DFT results

Cd4SnS4Se (Cm), neutral Cd vacancy (site 4 of 4), 30-atom cell, from the pure elements by DFT-HSE06 (remark: doubtful: it includes the strain energy of another functional's geometry) => defect formation energy 1.16 eV
KNaHg2Br6 (R-3), (11-20) facet, film 14.2 angstroms in thickness by r2SCAN+SOC (remark: doubtful: it includes the strain energy of another functional's geometry) => E_surf 0.08 J/m²
ScIrGa2 (Cmcm), (110) facet, film 7.7 angstroms in thickness by DFT-HSE06 (remark: doubtful: it includes the strain energy of another functional's geometry) => E_surf 1.88 J/m²
Sc7InN8 (Pmmm), neutral In-on-Sc antisite (In(Sc)) (site 1 of 4), 32-atom supercell, elemental reference states by DFT-HSE06 (remark: doubtful: it includes the strain energy of another functional's geometry) => defect formation energy 4.95 eV